| crystal | case | method | remark | W 4f7/2 core-level binding energy (CLBE, Fermi-level reference, aligned to one measured peak) [eV] | W 4f7/2 CLS relative to the substrate component [eV] | W 4f7/2 initial-state shift vs. the substrate line [eV] | final-state contribution to the W 4f7/2 core-level shift relative to the substrate peak [eV] |
|---|---|---|---|---|---|---|---|
| clean W(110) | surface W atom (bonded to 10 W, and to O and C of the adsorbate; level with the adsorbate-free surface's top heavy atom; one of 2 alike) beside reacted COS (split into CO (on W) and S (on W)), areal coverage of 0.88 per square nanometer | r2SCAN ΔSCF on r2SCAN+rVV10 geometries | its lab check passed, but had no case like this; other products may be lower | 31.30 | -0.09 | 0.06 | -0.15 |